Computed values

r2SCANh gives monoclinic aluminum molybdate an a-axis lattice constant of 15.416 Å, a lattice parameter b of 9.037 Å, a c-axis length of 15.379 Å and a unit-cell angle β of 109.12 deg.